First-principles data

Crystal & Functional & E_vac − E_VBM [eV] \\
\hline
ilmenite-type ZnTiO3(0001) surface & r²SCAN+U+rVV10 & 6.60 \\